First-principles data

compound  system  theory  remark  result
alpha-cristobalite SiO2 (101) surface carrying 4.9 × 10¹⁴ single silanols/cm²  band of the C-C stretch of CH3 bonded to C (one mode per cell) at the reacting site after the step O-MoCl4* + AlEt3 → O-MoEtCl3* + AlEt2Cl (earlier: MoCl5 binds at O-H and loses Cl as HCl), supercell cross-section 1.6 nm²  rev-vdW-DF2  the product may have lower forms  mean length of the stretching bonds 1.529 Å
clean amorphous InGaZnO4 surface  band of the Ga-C stretch of CH3 bonded to Ga (one mode per cell) at the reacting site after the step AlMe2* → AlMe* + Me* (earlier: AlMe3 monomer dissociates at its bond to Me), supercell cross-section 1.2 nm²  r²SCAN+rVV10  one small patch, and a learned potential made the glass; the product may have lower forms  mean length of the stretching bonds 1.934 Å; Cartesian force constant between the bond's two atoms (along the bond) 13.0 eV/Å²